Calculated properties

| Crystal | Functional | Result |
|---|---|---|
| Sb substituting for Si in plane 5 (site 8, 4 Si neighbors) at the a-Ti0.50Si0.50/Si interface, wide sample 1 | r²SCAN (VASP, unrelaxed) | segregation energy from the bulk -0.22 eV; shift of the electron barrier -0.401 eV |
| substitutional Sn on Si site 1 (2 Ti and 5 Si neighbors) in layer 1 of the a-Ti0.62Si0.38/Si interface (sample 2) | r²SCAN (VASP, relaxed, k points: 4, spin orbit: False) | segregation energy from the bulk 0.05 eV; shift of the electron barrier -0.046 eV; volume added by the dopant 17.7 Å³ |
| substitutional In on Si site 4 (1 Ti and 4 Si neighbors) in layer 2 of the a-Ti0.50Si0.50/Si interface (sample 19) | HSE06+SOC | segregation energy from the bulk -1.27 eV; shift of the electron barrier 0.340 eV |
| a-Ti0.50Si0.50/Si (contact sample 10, dopant: B_Si, plane 2, site 2, NN: 4 Si) | HSE06 (our DFT code, unrelaxed) | segregation energy from the bulk -0.57 eV; shift of the electron barrier 0.537 eV |
| S for Si in the film (site 1, with 3 Ge and 1 Si as neighbours) at a contact of amorphous Ti0.50(Si,Ge)0.50 on Si0.5Ge0.5, wide sample 6 | r²SCAN (VASP, unrelaxed) | segregation energy from the bulk -1.70 eV; shift of the electron barrier -0.298 eV |
| B substituting for Ge in the amorphous layer at the Ti0.50(Si,Ge)0.50/Si0.5Ge0.5 interface (site 3, coordinated by 4 Ti and 3 Si, wide sample 3) | r²SCAN (VASP, relaxed) | segregation energy from the bulk -0.94 eV; shift of the electron barrier -0.041 eV; volume added by the dopant -16.8 Å³ |
| P for Si in the film (site 10, with 4 Ti and 4 Si as neighbours) at a contact of amorphous Ti0.50Si0.50 on Si, sample 6 | HSE06+SOC | segregation energy from the bulk -0.83 eV; shift of the electron barrier 0.000 eV |
| Se substituting for Si in plane 4 (site 6, 4 Si neighbors) at the a-Ti0.50Si0.50/Si interface, wide sample 8 | HSE06+SOC | segregation energy from the bulk -1.52 eV; shift of the electron barrier -0.446 eV |